Calculated properties

Crystal	Space group	Method	E_mix (ref. LaPS and LaPSe, both Pnma) [meV atom⁻¹]
La2P2SeS	Pnma	DFT (PBEsol)	19.44